Computed values

Within PBE+D3(BJ), In2AlGaAsSb3 [Amm2] is found to have a formation energy from the elements of -0.09 eV per atom.
CoIr(001) surface [C2/m] (12.9 Å film) was studied in PBEsol, where its γ_surf equals 3.35 J/m^2.
Within PET-OMAD-S (machine-learned potential), HgZnSe2 [P63mc] (remark: without LO-TO splitting) is found to have a highest phonon wavenumber at q = 0 (without LO–TO splitting) of 226 cm^-1.
Bi_Se (next to 3 Nb) in NbWS2Se2 [P3m1] (12.5% Bi) was studied in optB88-vdW, where its DOS near E_F (about ±0.4 eV) equals 0.307 states/eV per atom.
Within PBE+D4, BiSbSeTe2 [R3m] (remark: doubtful: it includes the strain energy of another functional's geometry) is found to have a formation energy from the elements of -0.25 eV per atom.
Zn2Sc3GaO8 [R-3m] was studied in PBE, where its formation energy from the elements equals -2.59 eV per atom.
NbScB2(100) surface [Pmn21] (7.9 Å film) was studied in PBE, where its γ_surf equals 2.48 J/m^2.
beta-AlCo(110) surface (8.1 Å film) was studied in PBE, where its DOS near E_F (about ±0.2 eV) equals 0.744 states/eV per atom.
Within r²SCAN+rVV10, AlN(110) surface [F-43m] (9.3 Å film) is found to have an electron affinity (EA) of 2.77 eV. Experiment gives AlN (wurtzite, P63mc) an electron affinity of 1.9 eV (298 K).
The (001) surface of CrSi [P213] (9.1 Å film) was studied in PBEsol (remark: doubtful), where its ⟨d_NN⟩ equals 2.305 Å, its vertical distance between the film's topmost and bottommost nuclei equals 7.686 Å and its shortest nearest-neighbor distance equals 2.215 Å.
HgCdMgTe3 [C222] was studied in PBEsol, where its mean atomic volume equals 34.1 Å³ per atom.
PbAg3 [Fm-3m] was studied in LDA (remark: doubtful: the cell and its end members may not have kept one structure), where its alloy formation energy referenced to the Im-3m phases of lead and silver equals 78.04 meV per atom.
TaHfO4(101) surface [P4/mmm] (8.6 Å film) was studied in SevenNet-l3i5 (machine-learned potential), where its γ_surf equals 0.93 J/m^2.
Within LDA, BiAl3AsSb(11-20) surface [P3m1] (4.3 Å film) (remark: doubtful: it includes the strain energy of another functional's geometry) is found to have a γ_surf of 0.54 J/m^2.
Within PBEsol, Hg substituting for Ga in a sheet of GaSe (under -1% of biaxial strain in its plane, 5.56% Hg) is found to have a total spin moment m_s of the cell of 0.941 Bohr magnetons and a highest spin moment of any atom of 0.063 Bohr magnetons.
Bi3Pb2Sr2Cl3 [Cm] was studied in PET-MAD-S 1.6 (machine-learned potential), where its bulk modulus K equals 27 GPa.
Within PBE, the (110) surface of Ti2PdZn [P4mm] (6.8 Å film) is found to have a ⟨d_NN⟩ of 2.636 Å, a vertical distance between the film's topmost and bottommost nuclei of 4.921 Å and a shortest nearest-neighbor distance of 2.595 Å.
Within r2SCAN, gamma-CuTi(101) surface (8.3 Å film) is found to have a DOS near E_F (about ±0.2 eV) of 0.894 states/eV per atom.
AuCo3 [Pm-3m] was studied in PET-OMat-S (machine-learned potential), where its VRH shear modulus G equals 87.43 GPa, its Young's modulus (Voigt–Reuss–Hill average) equals 225.8 GPa, its ω_max(Γ) of the simulation cell equals 223.8 cm^-1, its alloy formation energy referenced to the Fm-3m phases of gold and cobalt equals 139.8 meV per atom, its Poisson's ratio ν_H in the Hill approximation equals 0.292 and its polycrystalline longitudinal elastic wave velocity v_l equals 4.924 km s⁻¹.
Cl_S (site 1 of 4) in PtZr3S4Te4 [Pm] (1 in 8) was studied in rVV10, where its DOS near E_F (about ±0.4 eV) equals 0.273 states/eV per atom.
rock salt LuSe was studied in PBE, where its calculated VBM–CBM gap equals 0.00 eV.
Within HSE06, V_Cd^{×} (site 1 of 6) in Cd3SSe2 [Cm] (36-atom cell) is found to have a calculated largest eigenvalue gap in the neighborhood of the Fermi level of 1.347 eV and a highest spin moment of any atom of 0.269 Bohr magnetons.
PbCdSSe [P63mc] was studied in HSE06@PBE, where its calculated VBM–CBM gap equals 1.69 eV.
Ge_i^{×} in ilmenite-type ZnGeO3 [R-3] (40-atom cell) was studied in PBE0@PBE, where its calculated energy gap between occupied and unoccupied states equals 2.124 eV.
PtZrHf2S8 [P-1] was studied in LDA, where its formation energy from the elements equals -1.40 eV per atom.
Within LDA, Li_Mg in half-Heusler SnCuMg (1 in 8) (remark: doubtful: it includes the strain energy of another functional's geometry) is found to have a substitution energy E_sub of 0.20 eV.
Within rSCAN, NbAs(100) surface [I41md] (8.6 Å film) is found to have a work function Φ of 4.77 eV.
Within PBE+D3(BJ), Sb_S^{×} (site 2 of 3) in Bi2Sb2S3Se3 [Cm] (30-atom cell) is found to have an average outward displacement of the defect's nearest neighbors of 0.043 Å and a max. displacement of host atoms of 0.097 Å.
Within PBE, ordered Zr0.25Ti0.75S2 [Cmmm] is found to have a calculated VBM–CBM gap of 0.00 eV.
cubic SnSrO3 was studied in PBE, where its unit-cell parameter a equals 4.101 Å, its ρ equals 6.123 g cm⁻³, its ⟨d_NN⟩ equals 2.220 Å and its avg. distance from Sn to its 6 NNs equals 2.051 Å. As measured, SnSrO3 (orthorhombic, Pnma) has a density of 6.56 g/cm³ (powder, X-ray density).
Within LDA, a 2D form of NbSSe [Pm] (2 layers) is found to have a work function Φ of 6.15 eV.
Nb2PbSrO6 [Fm-3m] was studied in PBEsol, where its formation energy from the elements equals -2.49 eV per atom.